First-principles data

Crystal, Symmetry, Theory, Result
TaNiBe, Imma, r2SCAN meta-GGA, average volume per atom 12 Å³ per atom
Li2FeO3, C2/c, r2SCAN+U, theoretical Eg^dir 0.32 eV